Simulation summary

With PBEsol, we obtain for Cu2ZnSiS4 in Pmn21 (+2.25% uniaxial strain along [001]) an energy relative to the unstrained cell of 4.090 meV/atom and a uniaxial stress, positive in tension of 3.312 GPa.
With r²SCAN, we obtain for β-zinc molybdenum oxide (-3% biaxial strain in the (100) plane) an energy relative to the unstrained cell of 15.52 meV/atom and a mean in-plane stress, positive in tension of -7.795 GPa.
With r²SCAN, we obtain for Ag3As11 in Cm (-1% biaxial strain in the (001) plane) an energy relative to the unstrained cell of 1.105 meV/atom.
Calculations on Pb3SeTe2 in Immm (-1% biaxial strain in the (001) plane) with BEEF-vdW yield an energy relative to the unstrained cell of 1.685 meV/atom and a mean in-plane stress, positive in tension of -0.782 GPa.
With rVV10, we obtain for BiSbAlS4Br in Cm (-1.6% biaxial strain in the (001) plane) an energy relative to the unstrained cell of 3.311 meV/atom and a mean in-plane stress, positive in tension of -1.373 GPa.
Calculations on AlB2N2P in I-4m2 (-1.5% uniaxial strain along [001]) with MS2 yield an energy relative to the unstrained cell of 2.282 meV/atom and a uniaxial stress, positive in tension of -5.013 GPa.
Calculations on B2AsSb in R3m (+1.5% uniaxial strain along [1-100]) with SOGGA yield an energy relative to the unstrained cell of 2.594 meV/atom and a uniaxial stress, positive in tension of 3.560 GPa.
Calculations on LaCoNiP2 in I-4m2 (+2% biaxial strain in the (001) plane) with PET-OMat-S (machine-learned potential) yield an energy relative to the unstrained cell of 2.369 meV/atom and a mean in-plane stress, positive in tension of 0.780 GPa.
With r2SCAN+D4, we obtain for 3C-SiC in F-43m (+2.25% shear strain between [110] and [001]) an energy relative to the unstrained cell of 4.281 meV/atom and a shear stress of 5.937 GPa.
With LDA, we obtain for boron nitride in Fmm2 (+6.75% shear strain between [001] and [100]) an energy relative to the unstrained cell of 43.46 meV/atom and a shear stress of 23.53 GPa.
Calculations on silver gallium diselenide in P-4m2 (+1.6% uniaxial strain along [110]) with PBEsol yield an energy relative to the unstrained cell of 0.512 meV/atom and a uniaxial stress, positive in tension of 0.463 GPa.
With r²SCAN, we obtain for In2AlAsSb2 in P3m1 (+2% biaxial strain in the (0001) plane, other dimensions held) an energy relative to the unstrained cell of 8.987 meV/atom and a mean in-plane stress, positive in tension of 2.221 GPa.
Calculations on InAl3Sb2As2 in Cm (+1.6% biaxial strain in the (010) plane) with PBEsol yield an energy relative to the unstrained cell of 4.808 meV/atom and a mean in-plane stress, positive in tension of 1.770 GPa.
Calculations on Zn2GeSiN4 in I-42m (-1% uniaxial strain along [001]) with r²SCAN yield an energy relative to the unstrained cell of 0.719 meV/atom and a uniaxial stress, positive in tension of -2.062 GPa.
Calculations on InAlP2 in P-4m2 (+1.5% biaxial strain in the (100) plane) with PBEsol yield an energy relative to the unstrained cell of 4.704 meV/atom and a mean in-plane stress, positive in tension of 2.184 GPa.
Calculations on Ga2AlP2As in Cm (+0.8% uniaxial strain along [100]) with PBEsol yield an energy relative to the unstrained cell of 0.520 meV/atom and a uniaxial stress, positive in tension of 0.991 GPa.
Calculations on 2H-aluminium nitride (-3.6% biaxial strain in the (10-10) plane, other dimensions held) with PBEsol+D3(BJ) yield an energy relative to the unstrained cell of 44.04 meV/atom and a mean in-plane stress, positive in tension of -19.82 GPa.
With r2SCAN+D4, we obtain for alpha-dilithium oxide (+4.5% uniaxial strain along [001], other dimensions held) an energy relative to the unstrained cell of 10.62 meV/atom and a uniaxial stress, positive in tension of 9.385 GPa.
Calculations on magnesium dioxide in Pa-3 (-4.5% biaxial strain in the (001) plane, other dimensions held) with PBEsol yield an energy relative to the unstrained cell of 44.97 meV/atom and a mean in-plane stress, positive in tension of -18.86 GPa.
Calculations on Mg3ZnO4 in Pmmm (-2.4% biaxial strain in the (001) plane) with r²SCAN yield an energy relative to the unstrained cell of 14.06 meV/atom and a mean in-plane stress, positive in tension of -10.06 GPa.
With PBEsol, we obtain for β-Al2TiO5 in Cmcm (+2.4% uniaxial strain along [010]) an energy relative to the unstrained cell of 4.903 meV/atom and a uniaxial stress, positive in tension of 6.415 GPa.
Calculations on YScAlN3 in P3m1 (-1% uniaxial strain along [0001]) with PET-OMat-S (machine-learned potential) yield an energy relative to the unstrained cell of 1.358 meV/atom and a uniaxial stress, positive in tension of -3.736 GPa.
Calculations on SrCu2SiS4 in I-42m (+2.4% biaxial strain in the (001) plane) with PBEsol yield an energy relative to the unstrained cell of 5.548 meV/atom and a mean in-plane stress, positive in tension of 2.048 GPa.
Calculations on IrIn6 in P4/mmm (+3% biaxial strain in the (110) plane) with PET-MAD-S 1.6 (machine-learned potential) yield an energy relative to the unstrained cell of 8.472 meV/atom and a mean in-plane stress, positive in tension of 1.722 GPa.